DFT results

Crystal; Symmetry; Case; Functional; Remark; Result
amorphous HfO2/amorphous Al2O3 heterostructure; -; "O atom (bonded to 1 Al at 1.70 Å and 1 Hf at 1.90 Å with an angle of 148°; 5.2 Å from the defect's centre; 0.6 Å into the amorphous Al2O3 from the interface) at interstitial H (charge -1; 0.1 Å into the amorphous HfO2 from the interface) in a stack"; r2SCAN ΔSCF on HSE06 geometries; "atoms' shifts narrowly missed their lab check; one small model of the interface; includes a wider rearrangement of the stack; the band offset between the layers probably has the wrong sign"; core-level O 1s binding-energy shift (relative to the mean line inside the amorphous HfO2 without the defect) 0.07 eV
BuNH2 adsorbed on amorphous SiO2 with 4.1 OH per nm²; -; coverage 0.69 per nm², intact; RPBE-D3//r2SCAN+rVV10; "the same calculation in r2SCAN+rVV10 missed its lab check; one small patch, and a learned potential made the glass; the surface is metastable, as it has a lower form"; adsorption energy (negative if bound) -1.26 eV
gas-phase silylation reaction Ni(CH2CHCH2)2 + Si2H6 → Ni(CH2CHCH2)(SiH3) + SiH3CH2CHCH2; -; -; transition-state theory with Eckart tunneling on PBE0-D3(BJ)//ωB97X-D3(BJ); "not checked against measurements; overstated, as the saddle lies below the reactants"; "log10 of the rate constant in cm³ molecule⁻¹ s⁻¹ (100 °C, high-pressure limit) -21.4; log10 of the rate constant in cm³ molecule⁻¹ s⁻¹ (200 °C, high-pressure limit) -18.3; log10 of the rate constant in cm³ molecule⁻¹ s⁻¹ (300 °C, high-pressure limit) -16.7; log10 of the rate constant in cm³ molecule⁻¹ s⁻¹ (400 °C, high-pressure limit) -16.2"
RuO4 adsorption complex on O-terminated TiN(111), with the O overlayer continuing the N sublattice at 1 ML and one third of its atoms bonded to H; -; coverage 1.08 × 10¹⁴ cm⁻², molecular state; rev-vdW-DF2; "not checked against measurements; partly dissociated, with a bond stretched by over 18%; an idealized termination; a bond of the surface opens"; adsorption energy (negative if bound) -3.03 eV
reaction Ir(Me-amd)(CO)* → Ir(Me-amd)* + CO* on Si-terminated IrSi(011) (axes b < a < c); -; Me-amd: N,N'-dimethylacetamidinate; rev-vdW-DF2; -; "Ir-C distance in the transition state (breaking bond) 2.56 Å; magnitude of the transition state's imaginary frequency (rigid slab) 141 cm-1; net Bader charge on the adsorbate in the transition state -1.18 e; zero-point correction to the forward barrier -0.03 eV"
O-site vacancy in a low-density amorphous InGaZnO4 model (5.24 g/cm³); -; E_F − E_CBM = 0, Δμ = 0 with respect to ½O2; r2SCAN meta-GGA; "a learned potential made the glass; not checked against measurements"; "standard deviation over sites of the formation energy (charge +2) 0.63 eV; standard deviation over sites of the formation energy (charge 0) 0.36 eV"
amorphous Al2O3 surface bearing 7.2 OH groups per nm²; -; "reaction [CH3S]* + MoO2Cl2 → Cl* + [CH3S]MoO2Cl at a full inhibitor layer of methanethiol (bound by MeSH + OH* → CH3S* + H2O; 4.5 per nm²), cell footprint 1.11 nm², gas pressure set to 10 Pa"; transition-state theory on HSE06-D3(BJ)//r2SCAN+rVV10; "not checked against measurements; one patch of a glass that a learned potential made; the slab has a lower form; with estimated vibrations"; log10 of the rate constant of desorption of the gaseous product in s⁻¹ (400 °C) 12.8
bare Ru(0001); -; "C atom (in C6H13S; bonded to 2 H, C and S) of reacted HexSH (split into C6H13S (on Ru) and H (on Ru)), coverage 0.99 per nm²"; PBEsol ΔSCF on r2SCAN+rVV10 geometries; "its lab check passed, but had no case like this; other products may be lower"; core-level C 1s binding energy (from the Fermi level, calibrated to one measured line) 284.89 eV
the gas-phase ion-pair formation e⁻ + SnMe3(OH) → SnMe2(OH)⁺ + CH3⁻ + e⁻; -; -; CCSD(T)//ωB97X-D3(BJ); not checked against measurements; thermochemical threshold energy at 0 K 9.55 eV
hydroxylated monoclinic HfO2(-111) slab carrying 2.3 bridging and 2.3 terminal OH groups per square nanometer; -; band of the C-H stretch of CH bonded to two C (5 modes per cell) at the reacting site after the step OH* + aniline → NHPh* + H2O, 1.3 nm² supercell; rev-vdW-DF2; "not checked against measurements; the product may have lower forms"; infrared intensity (per cell, field normal to the surface) 6.5 km/mol
iridium; Fm-3m, no. 225; uniaxial strain ⊥ (110), zero transverse strain; r2SCAN meta-GGA; past the first instability in r2SCAN; lowest phonon frequency (over a small supercell's wavevectors without the translations, negative if imaginary, at 12% tensile strain) -1.60 THz
(2×1)-reconstructed Si(100) carrying one F on every dimer atom; -; "etch step (*Si)2(*SiF)GeF + F(g) → (*Si)2GeF2 + *SiF• (F• breaking the Ge-Si dimer bond, from the Ge side; Ge in place of the reacting Si atom), surface unit cell of 1.18 nm²"; r2SCAN+rVV10; -; length of the new Ge-F bond in the product 1.76 Å
added Al atom in a-La2Si2O7; -; midgap Fermi level; r2SCAN meta-GGA; "not checked against measurements; a learned potential made the glass"; most stable charge state 3 e
amorphous hydrogenated silicon carbide (a-SiC:H) containing 42 at.% hydrogen (Si40C44H60 model); -; reaction Si-H + H2 → Si-H + H2 of one molecule with one Si-H bond, one representative 1.5 Å bond, attacked Si coordinated by 1 H and 3 C, leaving H by 1 Si; r2SCAN+rVV10; "this method missed its lab check on reaction energies; the glass is a bond-switching model; an exchange, so it measures only a rearrangement of the glass"; "free energy of reaction (each gas at 1 bar, with the by-product removed to the gas, 25 °C) 0.00 eV; free energy of reaction (each gas at 1 bar, with the by-product removed to the gas, 400 °C) 0.00 eV; free energy of reaction (each gas at 1 bar, with the by-product removed to the gas, 900 °C) 0.00 eV"
one adsorbed Rh atom at a B-type step (triangular microfacet) of Rh(111) with an alternating Rh–Ni step edge; -; -; DFT (PBEsol); "functionals disagree on its spin; the added element's arrangement is assumed"; energy at the step's foot relative to the terrace -0.970 eV
reaction NiCp(NO)(g) + SiH2Cl2(g) → NiSi(s) + 2/3 CpH(g) + 1/3 C2H2(g) + CO(g) + 1/6 H2(g) + 1/2 N2(g) + 2 HCl(g); -; -; optB88-vdW//rev-vdW-DF2; this method missed its lab check, putting depositions too far uphill; "electronic reaction energy 0.35 eV; reaction free energy with each gas at 1 bar (200 °C) -1.64 eV; reaction free energy with each gas at 1 bar (300 °C) -2.01 eV; reaction free energy with each gas at 1 bar (400 °C) -2.38 eV"
dicopper oxide; Pn-3m, no. 224; Si_O center; r2SCAN meta-GGA; -; local moment on the Si atom (charge -1, in its PAW sphere) 0.06 μB
zinc-blende aluminium arsenide; -; H_i center, charge +1, Cs but nearly C3v symmetry, local vibrational mode: the highest of 6, mainly a stretch of As-H; r2SCAN meta-GGA; rough, as the stretch pulls hard on its neighbours; "harmonic wavenumber 2139 cm-1; harmonic wavenumber (64-site cell, one k-point) 2096 cm-1; harmonic wavenumber (D in place of the defect's H) 1519 cm-1"
hydroxyl-covered monoclinic ZrO2(-111) with a bridging OH density of 4.5 × 10¹⁴ cm⁻²; -; "N atom (in C6H6N; bonded to H and C, and to Zr of the surface) of the adsorbed product of the step OH* + aniline → NHPh* + H2O, coverage = 0.75/nm2"; r2SCAN+rVV10; the product may have lower forms; "bond length N-H 1.02 Å; bond length N-C 1.38 Å; bond length N-Zr (to the surface) 2.17 Å; height above the adsorbate-free surface's top heavy atom 0.5 Å"
dizirconium silicide; I4/mcm, no. 140; Zr_i center; r2SCAN meta-GGA; "this method missed its lab check on diffusion in compounds; a lower path may exist"; "migration barrier (in the basal plane) 0.36 eV; activation energy of diffusion, formation plus migration (in the basal plane, stoichiometric crystal at 300 °C) 6.65 eV"
beta-Si3N4 (0001) with 6.0 OH and 6.0 NH groups per nm²; -; reaction O-H* + Ru(PhEt)(Et-chd) → O-Ru(PhEt)(Et-chd·H)* (Ru(PhEt)(Et-chd) = (1-ethyl-1,4-cyclohexadiene)(ethylbenzene)ruthenium), 1.50 nm² surface unit cell; r2SCAN+rVV10; "not checked against measurements; the slab has a lower form"; reaction energy (from the separated reactants to the adsorbed products) -0.43 eV
free pair of neutral molybdenum and cadmium atoms; -; ΔE = E_pair − ΣE_atom, lowest electronic state identified; scalar-relativistic CCSD(T); not checked against measurements; "interaction energy (2.6 Å apart) -0.028 eV; interaction energy (2.8 Å apart) -0.232 eV"
otherwise bare Si0.5Ge0.5(001)-2×1 surface, biaxially strained by −2.0% to match the in-plane lattice of Si; -; "reaction PH* → P* + H* (decomposition of an adsorbed fragment; the group's H moves to a surface Si atom that is two bonds from its site) bridging the two atoms of one dimer (Si and Si), surface cell area 2.36 nm²"; r2SCAN+rVV10; one random arrangement of the alloy; zero-point correction to the activation barrier -0.09 eV
individual molybdenum atom adsorbed on W(110) bearing a (2×1) adlayer of oxygen in threefold-coordinated hollows at half-monolayer coverage; -; -; r2SCAN+rVV10; "this method missed its lab check on metal adatoms; one such structure, met by chance"; adsorption energy from the free atom, once it has entered or rearranged the surface -3.880 eV